Computed values

- trigonal PtFeF6 (P-31c, no. 163), spins ferromagnetic: rev-vdW-DF2 density of states within about 0.4 eV of the Fermi energy 0.434 states/eV per atom, spin polarization near EF -96.26 %, maximum site-projected spin moment 3.786 μ_B
- orthorhombic In3Au2Sb2 (Fmm2, no. 42), at 6 GPa: PBEsol unit cell dimension a 4.582 angstrom, unit-cell edge length b 4.574 angstrom, lattice constant c 28.24 angstrom, calculated density 11.02 g cm⁻³, average nearest-neighbor distance 2.950 angstrom, minimum distance from Au to its nearest neighbors 2.889 angstrom